DFT results

formula  symmetry  system  method  remark  local p-channel spin population (PAW-sphere projection) [electrons]
alpha-quartz O2Si  P3_221  As dopant on a Si site adjacent to a Sn dopant on a Si site, charge 0, spin 1/2, about C1 symmetry, nucleus: O with 1 Si at 1.63 Å and 1 As at 1.75 Å, 1.75 Å from the atom with the most spin  HSE06 hybrid DFT  this charge is never the stable one  0.042
β-Ga2O3  -  Mg dopant on a Ga site adjacent to a native Ga interstitial, charge +1, spin 1/2, on the Ga site with 6 O at a mean 2.00 Å, about C1 symmetry, nucleus: O with 4 Ga at 1.91 to 2.19 Å, 2.92 Å from the atom with the most spin  HSE06 hybrid DFT  this charge is never the stable one  0.046
ferroelectric orthorhombic HfO2  -  F dopant on an O site adjacent to H at an interstitial site, charge -1, spin 1/2, on the O site with 3 Hf at a mean 2.10 Å, about C1 symmetry, nucleus: O with 4 Hf at 2.10 to 2.24 Å, 3.93 Å from the atom with the most spin  HSE06 hybrid DFT  this charge is never the stable one; the electron may be partly the host's own  0.012
ordered Hf0.5Zr0.5O2  Pc  Mg dopant on a Hf site adjacent to an O-site vacancy, polar orthorhombic phase, Hf and Zr in alternate (001) planes, charge -1, spin 1/2, on the O site with 2 Hf and 1 Zr at a mean 2.11 Å, about C1 symmetry, nucleus: O with 1 Hf at 2.07 Å and 2 Zr at 2.07 to 2.17 Å, 4.21 Å from the atom with the most spin  HSE06 hybrid DFT  -  0.008